α-cristobalite SiO2(101) with 4.9 single silanols per nm², reaction O-Si(SiCl3)Cl2* + N2H4 → O-Si(SiCl3)Cl(NHNH2)* + HCl (co-reactant's ligand exchange; following O-H* + Si2Cl6 → O-Si(SiCl3)Cl2* + HCl; the grafted Si is bonded to one O of the surface; SiCl3 = trichlorosilyl), 1.63 nm² cell
functional: r2SCAN+rVV10
length of the new Si-N bond in the product: 1.71 Å